compound  space group  system  functional  result
triclinic Ba$_{15}$VP$_{48}$  P1  -  r2SCAN+rVV10  shear elastic modulus 25 GPa; elastic modulus (E) 64 GPa
10H-SiC  P3m1  interstitial Ni  r2SCAN, against HSE06's band edges  E$_{C}$ − E$_{D}$ 2.22 eV; min(E$_{T}$ − E$_{V}$, E$_{C}$ − E$_{T}$) for the deepest defect level 0.68 eV
trigonal ZnHfN$_{2}$  P3m1  -  r²SCAN  formation energy per atom -1.19 eV/atom
rhombohedral Nb$_{3}$N$_{2}$  R$\bar{3}$c  neutral vacancy on the nitrogen sublattice  r²SCAN  vacancy-induced Δμ$_{tot}$ 0.00 Bohr magnetons